Calculated properties

Within r2SCAN ΔSCF on r2SCAN+rVV10 geometries, a Ta atom (in Cl4Ta; bonded to 4 Cl, and to 2 N of the surface) of reacted TaCl5 (split into Cl4Ta (on Al and N) and Cl (on Al)) on pristine AlN (10-10) facet (surface coverage 1.08 nm⁻²) (remark: not checked against measurements; other products may be lower; less sure for a transition metal in a compound) is found to have a Ta 4f7/2 binding energy shift relative to Ta bonded to 5 Cl in gas-phase TaCl5 of -3.02 eV, an initial-state component of the Ta 4f7/2 binding energy shift with respect to Ta coordinated by 5 Cl atoms in gaseous TaCl5 of -1.49 eV and a screening contribution to the Ta 4f7/2 binding energy shift with respect to Ta bound to 5 Cl atoms in gaseous TaCl5 of -1.53 eV.

A surface Ta atom (bonded to 5 O, and to O of the adsorbate; 3.8 Å below the adsorbate-free surface's top heavy atom) beside intact adsorbed MeOH on amorphous Ta2O5 surface at a coverage of 4.7 OH per nm² (surface coverage 0.79 nm⁻²) was studied in PBEsol ΔSCF on r2SCAN+rVV10 geometries (remark: its lab check passed, but had no case like this; one small patch, and a learned potential made the glass; the surface is metastable, as it has a lower form; less sure for a transition metal in a compound), where its Ta 4f7/2 core-level shift with respect to the substrate line equals -0.20 eV.

A Ta atom (bonded to H and 5 Cl) of intact adsorbed TaCl5 on TiN(111) covered by 2/3 ML O + 1/3 ML OH, both on the N sites that continue the bulk lattice (surface coverage 1.08 nm⁻²) was studied in r2SCAN ΔSCF on r2SCAN+rVV10 geometries (remark: not checked against measurements; an idealized termination; a bond of the surface opens; less sure for a transition metal in a compound), where its EB(Ta 4f7/2) + Φ(adsorbate-free surface) − EB(Ta 4f7/2 of Ta bonded to 5 Cl in gas-phase TaCl5) equals -5.04 eV, its tantalum 4f7/2 chemical shift (initial-state part, relative to tantalum bonded to 5 Cl in TaCl5 vapour, after adding the work function of the surface without adsorbates) equals -1.37 eV and its final-state (FS) term of the Ta 4f7/2 CLS (ref. Ta bound to 5 Cl in TaCl5 gas, adsorbate-free surface WF added) equals -3.67 eV.

A Ta atom (in C12H29N3Ta; bonded to 3 N, and to 2 O of the surface) of the adsorbed product of the step O-H* + Ta(NtBu)(NEt2)3 → O-Ta(NtBu)(NEt2)2* + HNEt2 on hydroxylated hexagonal La2O3(0001), with 10.0 OH per nm² (coverage 0.83 per nm²) was studied in PBEsol ΔSCF on r2SCAN+rVV10 geometries (remark: not checked against measurements; one of several forms of this termination; the surface is metastable, as it has a lower form; the product may have lower forms; a little less sure, as it converged slowly; less sure for a transition metal in a compound), where its core-level Ta 4f7/2 binding-energy shift (relative to Ta bonded to 4 N in gaseous Ta(NtBu)(NEt2)3) equals -1.14 eV.

Within PBEsol ΔSCF on r2SCAN+rVV10 geometries, a Ta atom (in Cl3Ta; bonded to 3 Cl, and to 3 N of the surface) of the adsorbed product of the step N-TaCl4* + H → N-TaCl3* + HCl (earlier: TaCl5 binds at N-H and loses Cl as HCl) on θ-TaN(0001), with a full layer of NH in the places of the next N (surface coverage 1.12 nm⁻²) (remark: its lab check passed, but had no case like this; an idealized termination; the program warned about the relaxation's electronic state; the slab is probably too thin, so it may be 0.4 eV off; the product may have lower forms; less sure for a transition metal in a compound) is found to have a Ta 4f7/2 core-level shift with respect to the substrate line of 0.78 eV.

A Ta atom (bonded to 5 F, and to 3 O of the surface) of intact adsorbed TaF5 on pristine (0001) facet of α-phase Al2O3 (surface coverage 0.73 nm⁻²) was studied in PBEsol ΔSCF on r2SCAN+rVV10 geometries (remark: not checked against measurements; less sure, as electrons probably drifted into a level that the hole pulls down; less sure for a transition metal in a compound), where its Ta 4f7/2 binding energy shift relative to Ta bonded to 5 F in gas-phase TaF5 equals -2.67 eV.

Within r2SCAN ΔSCF on r2SCAN+rVV10 geometries, a Ta atom (in Cl3Ta; bonded to 3 Cl, and to 4 Ta of the surface) of reacted TaCl5 (split into Cl3Ta (on Ta) and 2 × Cl (on Ta)) on uncovered (110) face of tantalum (surface coverage 0.81 nm⁻²) (remark: not checked against measurements; other products may be lower; less sure for a transition metal in a compound) is found to have an EB(Ta 4f7/2) + Φ(adsorbate-free surface) − EB(Ta 4f7/2 of Ta bonded to 5 Cl in gas-phase TaCl5) of -6.07 eV, a tantalum 4f7/2 chemical shift (initial-state part, relative to tantalum bonded to 5 Cl in TaCl5 vapour, after adding the work function of the surface without adsorbates) of -2.75 eV and a final-state (FS) term of the Ta 4f7/2 CLS (ref. Ta bound to 5 Cl in TaCl5 gas, adsorbate-free surface WF added) of -3.32 eV.